Calculated properties

Task: estimate the r²SCAN result for SbB₃O₆ (C2).
Answer: conduction-band density-of-states effective mass 0.93 mₑ, effective density of states in the conduction band at 300 K 2.3e+19 cm⁻³, CB1–CB2 separation 1.77 eV, hole effective mass mp* 2.9 mₑ, m*_DOS,h 3.8 mₑ and effective density of states for holes at T = 300 K 1.8e+20 cm⁻³